BaAuGe2 [Cmcm], (001) surface, 4.5 Å film | r²SCAN (remark: doubtful) | mean density of states in a window of roughly ±0.2 eV centred on E_F 0.596 states/eV per atom
IrRuSi₂Sr (100) surface [I4̄m2], 6.2 Å thick layer | r²SCAN | mean density of states in a window of roughly ±0.2 eV centred on E_F 0.534 states/eV per atom